[HSE06 on r2SCAN+rVV10 geometries] zinc blende GaN with Be on 8.33% of the cation sites and Sn on 8.33% of the cation sites, stress-free, one quasi-random Ga40Be4Sn4N48 cell (remark: this method missed its lab check): calculated bandgap (counting any defect levels) = 2.68 eV
[r2SCAN+rVV10] bare GaAs(110), etch step SOCl2(g) → Cl (on 1 Ga) + SOCl (on 1 As) (SOCl2 breaking its S-Cl bond), 1.35 nm² cell (remark: charges from the smooth valence density): QTAIM charge of the reacting Ga atom in the transition state = 0.66 e, QTAIM charge of the reacting As atom in the transition state = -0.60 e, QTAIM charge of the reacting S atom in the transition state = 1.55 e, QTAIM charge of the reacting Cl atom in the transition state = -0.37 e
[r2SCAN meta-GGA] amorphous In-Ga-Zn-O (In:Ga:Zn = 3:1:2), O atom (bonded to 1 In and 2 Ga; 3.28 Å from the defect) at an O vacancy holding one H (charge -1; as H on metal; the missing O was bonded to 1 In and 2 Zn; nearest metals Zn at 1.8 Å, Zn at 2.0 Å, In at 2.1 Å, In at 3.3 Å and Ga at 3.4 Å) (remark: not checked against measurements; a learned potential made the glass; it may ionize in a larger cell; metals trap two of the electrons, and in HSE06 such forms are almost never as stable as charge +1; without the cell's charged background, about 0.2 eV higher per unit of positive charge; with the core hole its sign may differ): initial-state O 1s core-level binding energy shift relative to the O average in the defect-free film = 0.49 eV, initial-state oxygen 1s core-electron binding energy minus that of the same atom without the defect = -0.25 eV
[PBEsol on HSE06 geometries] 4H-SiC [P63mc], interstitial Rh, 4H polytype, charge 0, spin 1/2, about C1 symmetry, nucleus: Si with 4 C at 1.85 to 2.01 Å and 1 Rh at 2.30 Å, 1.93 Å from the atom with the most spin (remark: the isotropic part lacks core polarization): isotropic hyperfine interaction with the ²⁹Si nucleus = 10.4 MHz, anisotropic ²⁹Si hyperfine constant b (A∥ = a + 2b) = 0.31 MHz